DFT results

At the r2SCAN, with faces that a learned potential relaxed and DFT didn't level, BiInO3 (space group Pnma) shows a formation energy of a 5 nm nanoparticle from MLIP-relaxed slabs (no DFT relaxation) of -1.419 eV atom⁻¹.
At the r2SCANh level, Li3Pr4CuMo8O32 (space group C2) (remark: 4f moments left out) shows a total magnetic moment per atom of 0.00 μB per atom.